| crystal | symmetry | case | functional | remark | result |
|---|---|---|---|---|---|
| ZrTeSe₄ | C2/m, #12 | freestanding sheet, 2 monolayers | r²SCAN+D3(BJ) | - | electron affinity 4.71 eV |
| Sc2AgGa | Fm-3m | neutral Sc-on-Ga antisite, 32-atom cell | N12 | - | density of states within about 0.4 eV of the Fermi level 1.096 states/eV per atom |
| CoCr₃Te₄Br₄ | P1, #1 | - | HISS | - | net magnetic moment 0.75 μB per atom |
| Nb₃Ta₅C₈ | P4/mmm, #123 | neutral Ta vacancy defect (VTa) (site 2 of 2), vs. pure elements, 32 atoms/cell | DFT (r2SCAN) | doubtful | formation energy 4.13 eV |
| Ga2Al3N5 | R3m | neutral N vacancy (site 3 of 5), 40-atom cell, from the pure elements | DFT (PBEsol) | - | formation energy 3.72 eV |
| Ag₃Au | C2/m, #12 | (010) slab, slab thickness = 8.6 Å | SOGGA | - | work function 4.38 eV |
| AlNb₂Ta | P4/mmm, #123 | - | DFT (r2SCAN) | - | lattice constant a 3.394 Å; lattice constant c 6.051 Å |
| CsH₄MnO₂F₄ | C2/c, #15 | neutral F vacancy defect (VF) (site 2 of 2), supercell of 24 atoms | DFT (PBEsol) | - | net spin moment of the cell 9 μB; largest spin moment on one atom 4.409 μB |
| CuFeHf₂ | Fm3̄m, #225 | (110) slab, slab thickness = 4.5 Å | hybrid DFT (HSE06) | - | work function 3.97 eV |
| In₂Ag₂MgSr | P3̄m1, #164 | - | DFT (PBEsol) | without LO-TO splitting | highest zone-center phonon frequency 188 cm⁻¹ |
| Ag₈SbAs₂ | C2/m, #12 | - | DFT (LDA) | doubtful: it includes the strain energy of another functional's geometry | formation energy 0.17 eV per atom |
| Ga₂Au₂Sr | P4/nmm, #129 | - | DFT (PBEsol) | - | density of states within about 0.4 eV of the Fermi level 0.440 states/eV per atom |